DFT results

HfO₂ (polar orthorhombic Pca2₁) doped with Ba on 3.12% of the cation sublattice and charge-balanced by vacancies on 1.56% of O sites (clamped to the polar phase's (111) plane at +3% biaxial strain, in its own lowest orientation, one quasi-random Hf31BaO63 cell) was studied in r²SCAN+rVV10, where its ECN(Ba) equals 7.0, its mean bond distance of Ba to its bonded neighbours equals 2.613 angstrom, its ECN(Hf) equals 6.4, its mean bond distance of Hf to its bonded neighbours equals 2.135 angstrom, its ECN(O) equals 3.2 and its mean bond distance of O to its bonded neighbours equals 2.137 angstrom. a SrO/BaO superlattice (rock salt, (110) orientation) (2 and 1 cation planes in turn, stress-free, space group Immm) was studied in r²SCAN+rVV10 (remark: not checked against measurements), where its effective co-ordination number of barium equals 6, its maximum Ba displacement from the ideal position equals 0.00 angstrom and its maximum O displacement from the ideal position equals 0.13 angstrom. the 8-formula-unit SrTiO₃ perovskite supercell with 4 Ba substituted for Sr (one quasi-random cell, stress-free, space group Cc) was studied in r²SCAN+rVV10 (remark: not checked against measurements), where its effective co-ordination number of barium equals 11.9, its maximum Ba displacement from the ideal position equals 0.07 angstrom, its average Ti–ligand bond length equals 1.955 angstrom, its minimum bond length around Ti equals 1.882 angstrom, its effective co-ordination number of titanium equals 5.6 and its maximum Ti displacement from the ideal position equals 0.15 angstrom. P21/c ZrO₂ with 6.25% of the cations replaced by Ba, charge-balanced by O vacancies at 3.12% site concentration (clamped to the polar phase's (001) plane at -2% biaxial strain, in its own lowest orientation, one quasi-random Zr30Ba2O62 cell) was studied in r²SCAN+rVV10, where its ECN(Ba) equals 5.9, its mean bond distance of Ba to its bonded neighbours equals 2.571 angstrom, its ECN(Zr) equals 6.4, its mean bond distance of Zr to its bonded neighbours equals 2.121 angstrom, its ECN(O) equals 3.2 and its mean bond distance of O to its bonded neighbours equals 2.122 angstrom. Within r²SCAN+rVV10, a perovskite-type SrTiO₃/BaTiO₃ superlattice with (111) interfaces (1 and 3 cation planes in turn, stress-free, space group R3m) (remark: not checked against measurements) is found to have an effective co-ordination number of barium of 11.9, a maximum Ba displacement from the ideal position of 0.09 angstrom, an average Ti–ligand bond length of 1.956 angstrom, a minimum bond length around Ti of 1.880 angstrom, an effective co-ordination number of titanium of 5.4 and a maximum Ti displacement from the ideal position of 0.18 angstrom. polar orthorhombic (Pca21) Hf0.5Zr0.5O2 with Ba on 3.12% of the cation sites and compensating vacancies on 1.56% of the O sites ((111) film at +1% biaxial strain, one quasi-random Zr16Hf15BaO63 cell) was studied in r²SCAN+rVV10, where its ECN(Ba) equals 7.0, its mean bond distance of Ba to its bonded neighbours equals 2.604 angstrom, its ECN(Hf) equals 6.6, its mean bond distance of Hf to its bonded neighbours equals 2.134 angstrom, its ECN(Zr) equals 6.6 and its mean bond distance of Zr to its bonded neighbours equals 2.148 angstrom. Within r²SCAN+rVV10, Ba:HfO₂ in the antipolar Pbca phase, 9.38 cation% Ba, with compensating V_O on 4.69% of O sites (stress-free, one quasi-random Hf29Ba3O61 cell) is found to have an ECN(Ba) of 6.6, a mean bond distance of Ba to its bonded neighbours of 2.581 angstrom, an ECN(Hf) of 6.4, a mean bond distance of Hf to its bonded neighbours of 2.124 angstrom, an ECN(O) of 3.2 and a mean bond distance of O to its bonded neighbours of 2.128 angstrom. ZrO₂ (polar orthorhombic Pca2₁) doped with Ba on 3.12% of the cation sublattice and charge-balanced by vacancies on 1.56% of O sites ((111) film at +2% biaxial strain, one quasi-random Zr31BaO63 cell) was studied in r²SCAN+rVV10, where its ECN(Ba) equals 7.0, its mean bond distance of Ba to its bonded neighbours equals 2.614 angstrom, its ECN(Zr) equals 6.5, its mean bond distance of Zr to its bonded neighbours equals 2.150 angstrom, its ECN(O) equals 3.3 and its mean bond distance of O to its bonded neighbours equals 2.151 angstrom.